Calculated properties

Compound & Symmetry & System & Theory & Remark & Result & expt. \\
\hline
NbP & Pnma & - & PBEsol & - & density of electronic states g(E) within roughly 0.2 eV on either side of the Fermi level 0.384 states/eV per atom & - \\
VHf2S2Se4 & C2 & on the lattice of SnHf2S2Se4 & r²SCAN & - & density of electronic states g(E) within roughly 0.2 eV on either side of the Fermi level 0.365 states/eV per atom; spin polarization near the Fermi level 72.91 %; largest local magnetic moment (spin contribution) 1.466 μB & - \\
rhombohedral Ag3TeF & R3, No. 146 & - & PBEsol & doubtful & static dielectric constant κ 16.5 & - \\
monoclinic Ba9Te2Se & C2/m, No. 12 & - & r²SCAN & - & formation enthalpy -0.99 eV per atom & - \\
tetragonal ordered BeS0.5Se0.5 & I-42d, No. 122 & uniaxially strained by +1.6% along [100] & RS-DDH & - & calculated band gap 3.87 eV & - \\
NbW3Ru2C3 & P3m1 & - & r²SCAN & - & density of electronic states g(E) within roughly 0.2 eV on either side of the Fermi level 0.604 states/eV per atom & - \\
tetragonal ordered Ga0.8Al0.2As & I-4, No. 82 & - & HISS & - & bulk modulus B_0 80 GPa & - \\
rhombohedral Ga4InP2As3 & R3m, No. 160 & - & HSE06 & doubtful: it includes the strain energy of another functional's geometry & formation enthalpy -0.44 eV per atom & - \\
orthorhombic Be3CdS3Se & Pmm2, No. 25 & uniaxially strained by +3% along [100], zero transverse strain & MACE-MPA-0 (machine-learned potential) & - & strain energy 6.294 meV per atom; σ_uniaxial (tensile > 0) 3.712 GPa & - \\
orthorhombic Al4CSO3 & Cmc21, No. 36 & - & r²SCAN & - & formation enthalpy -2.16 eV per atom & - \\
H2AlCoO4 & Cm & - & r²SCAN & doubtful: it includes the strain energy of another functional's geometry & formation enthalpy -1.86 eV per atom & - \\
orthorhombic MgCd4Se2Te3 & Imm2, No. 44 & - & PBEsol & - & formation enthalpy -0.53 eV per atom & - \\
monoclinic Ge3S5Se & Cm, No. 8 & (001) biaxial strain, ε = +2% & DSH & - & calculated band gap 1.30 eV & - \\
Ni2MgSb & Fm-3m & - & r²SCAN & - & mass per unit volume 7.666 g cm⁻³; average nearest-neighbor distance 2.646 Å; unit cell dimension a 6.111 Å; avg. NN distance at the Mg site (8 neighbors) 2.646 Å & a = 6.05 Å (L2_1) \\
hexagonal Ba-Ni-Ag compound BaNi3Ag2 & P6/mmm, No. 191 & in the BaPt3Ag2 lattice & r²SCAN & - & lowest q = 0 optical phonon frequency ν_opt (minus sign if imaginary) 11.70 cm⁻¹ & - \\
monoclinic scandium indium aluminum nitride Sc2InAl3N6 & Pm, No. 6 & - & PBEsol & - & formation enthalpy -1.22 eV per atom & - \\
Zn2PdPt3Si4 & C2 & - & r²SCAN & - & density of electronic states g(E) within roughly 0.4 eV on either side of the Fermi level 0.268 states/eV per atom; maximum zone-centre vibrational frequency of the computational cell 419.6 cm⁻¹; mixing energy relative to ZnPt2Si2 and ZnPd2Si2 in the C2/m structure -4.080 meV per atom & - \\
hexagonal titanium palladium germanide TiPdGe & P-62m, No. 189 & - & MS-PBEl & - & density of electronic states g(E) within roughly 0.2 eV on either side of the Fermi level 0.527 states/eV per atom & - \\
orthorhombic Hf-Pt compound HfPt5 & Cmmm, No. 65 & - & PBEsol & - & formation enthalpy -0.74 eV per atom & - \\
monoclinic manganese tin sulfide MnSnS4 & P2/m, No. 10 & - & vdW-DF-C09 & - & density of electronic states g(E) within roughly 0.2 eV on either side of the Fermi level 0.150 states/eV per atom; spin polarization near the Fermi level -8.89 %; largest local magnetic moment (spin contribution) 2.864 μB & - \\
hexagonal Li-Sr-Cu-Bi compound LiSr2CuBi2 & P-6m2, No. 187 & - & PBEsol & - & single-crystal elastic constant C44 28.42 GPa; Hill-averaged Poisson ratio 0.206; longitudinal acoustic velocity (polycrystalline average) 3.391 km/s; speed of sound (shear waves, polycrystal) 2.063 km/s; Debye characteristic temperature from elastic data 224.8 K & - \\
trigonal Ti3S2Se4 & P3m1, No. 156 & - & rVV10 & - & density of electronic states g(E) within roughly 0.2 eV on either side of the Fermi level 0.294 states/eV per atom & - \\
cubic titanium silicide Ti3Si & Pm-3m, No. 221 & - & MS-B86bl & doubtful: the average over energy may be far from the value at the Fermi level itself, and can even change the other way & density of electronic states g(E) within roughly 0.2 eV on either side of the Fermi level 1.080 states/eV per atom & - \\
D022 TaAl3 & I4/mmm & -1% biaxial strain in the (001) plane & r²SCAN & - & lowest q = 0 optical phonon frequency ν_opt (minus sign if imaginary) 166.3 cm⁻¹ & - \\